| Formula | Space group | Case | Functional | Remark | Result | lab value |
|---|---|---|---|---|---|---|
| Zr2AuGa | Pmm2, #25 | - | PBEsol | - | calculated band gap 0.00 eV | - |
| Ti3Ge | I4/mmm, #139 | - | HSE06 | - | density of states within about 0.2 eV of the Fermi level 0.644 states/eV per atom; mean Fermi velocity 3.453 10⁵ m/s; shear modulus (Hill average) 75.33 GPa; Young's modulus (Hill average) 191.3 GPa; elastic constant C11 194.7 GPa; elastic constant C12 149.3 GPa | - |
| Cu5Ga | Cmmm, #65 | - | r²SCAN | - | longest distance from Cu to its first shell of neighbours 2.588 Å | - |
| Pd3Ag | Pmm2, #25 | - | r²SCAN | - | volume 15.5 Å³/atom | - |
| Be5Sc | P6/mmm, #191 | - | HSE06 | - | energy of formation -0.22 eV/atom | - |
| LaCuAl6 | P4/mmm, #123 | - | PET-MAD-S 1.6 (machine-learned potential) | - | bulk modulus 81 GPa | - |
| zinc-blende ZnSe | F-43m | +1.12% shear strain between [110] and [001] | PBEsol | - | lowest optical phonon at the zone centre (negative if imaginary) 208.8 cm⁻¹; mean lattice thermal conductivity at 300 K 19.46 W/(m K); mean lattice thermal conductivity at 300 K with a single isotope of each element 20.48 W/(m K) | unstrained ZnSe (cubic, F-43m): thermal conductivity 18 W/(m K) (single crystal) |
| LuFCl2 | C2/c, #15 | at 4 GPa | r²SCAN | - | lattice constant a 8.646 Å; lattice constant b 5.513 Å; lattice constant c 6.628 Å; density 5.956 g/cm³; mean distance to the nearest neighbour 2.403 Å; shortest distance from Cl to its first shell of neighbours 2.698 Å | - |
| CdHg2TeSSe | P2_1, #4 | - | PBEsol | - | transverse speed of sound in a polycrystal 1.413 km/s; elastic Debye temperature 154.2 K | - |
| Mg2AsP7 | P1, #1 | +2% biaxial strain in the (001) plane, other dimensions held | PBEsol | - | energy relative to the unstrained cell 6.266 meV/atom; mean in-plane stress, positive in tension 2.426 GPa | - |
| VRh3 | Pm-3m | +0.75% uniaxial strain along [111] | HSE12 | - | calculated band gap 0.00 eV | - |
| RbO3Cl | R3m, #160 | - | HSE06 | doubtful: it relaxed to a cell whose proportions differ from the given one's by over 8% | calculated band gap 7.29 eV | - |
| AgGeNS | C2/c, #15 | - | WC | doubtful: it includes the strain energy of another functional's geometry | energy of formation 0.15 eV/atom | - |
| TaInS2 | P-6m2, #187 | - | WC | - | density of states within about 0.2 eV of the Fermi level 0.322 states/eV per atom; mean Fermi velocity 4.995 10⁵ m/s | - |
| KLaTe2 | R3m | - | PET-MAD-S 1.6 (machine-learned potential) | - | elastic constant C44 11.92 GPa; Poisson's ratio (Hill average) 0.262; longitudinal speed of sound in a polycrystal 3.079 km/s; transverse speed of sound in a polycrystal 1.748 km/s; elastic Debye temperature 169.7 K | - |
| Ag2PtPd | P4/mmm | - | r²SCAN+rVV10 | - | density of states within about 0.2 eV of the Fermi level 0.467 states/eV per atom; mean Fermi velocity 6.972 10⁵ m/s | - |